crystal & symmetry & system & functional & remark & hole conductivity effective mass (directional harmonic mean) [m_0] \\
\hline
potassium tetratitanate & C2/m, no. 12 & at 12 GPa & HSE06 hybrid DFT & doubtful & 5.408 \\
C$_{6}$H$_{8}$O$_{4}$ & P1, no. 1 & at 4 GPa & rev-vdW-DF2 & doubtful & 4.351 \\
Al2IBr & C2/m & on the lattice of Ga2IBr & vdW-DF-C09 & - & 0.290 \\
Li$_{2}$MgSiS$_{4}$ & I$\bar{4}$, no. 82 & - & DFT (PBEsol) & doubtful & 1.326 \\